{"compound": "bare (10-10) face of AlN", "system": "surface N atom (bonded to 3 Al, and to Ga of the adsorbate; 0.1 Å above the adsorbate-free surface's top heavy atom) beside intact adsorbed GaMe3, at a coverage of 1.08/nm²", "method": "r2SCAN+rVV10", "remark": "partly dissociated, with a bond stretched by over 18%; at best metastable, as a reacted form is lower", "shortest bond length N-Al [Å]": 1.82, "longest bond length N-Al [Å]": 1.92, "bond length N-Ga (to the adsorbate) [Å]": 1.97}